Calculated properties

Calculations on AgGa₄AlSe₈ in P4̄2m, tetragonal with r2SCAN yield a mean electron mass of 0.17 m_e.
Calculations on LaLuS₃ in Pnma, orthorhombic with HSE06 yield a theoretical smallest direct gap of 3.493 eV.
Calculations on CuNb₂Sb₃ in P4̄m2, tetragonal with SOGGA yield a lowest optical phonon at the zone centre (negative if imaginary) of 94.24 cm⁻¹.
With rev-vdW-DF2, we obtain for ZrTiWTe₆ in P3̄1c, trigonal a volume of 26.8 Å³/atom.